DFT results

compound & system & method & WBI of the Si–C bond to the leaving group & IAO atomic charge at the Si centre [e] & IAO charge q(C) of the leaving atom [e] & Wiberg index of the developing Si···F bond \\
\hline
first transition state in the aqueous cleavage of the Si-C bond of Si(OH)3-C≡CH (a cluster model of a low-k film, as made or after a plasma) by HF2⁻ & 3 further explicit waters, etchant at 1 mol/L, associative path; at this point: Si-F forms & ωB97M-V/SMD//B3LYP-D4 & 0.73 & 1.80 & -0.46 & 0.17 \\
first transition state in the aqueous cleavage of the Si-C bond of Si(OH)3-C(SiH3)3 (a cluster model of SiC or SiCO) by HF2⁻ & 3 further explicit waters, etchant at 1 mol/L, associative path; at this point: Si-F forms & ωB97M-V/SMD//B3LYP-D4 & 0.71 & 1.82 & -1.45 & 0.15 \\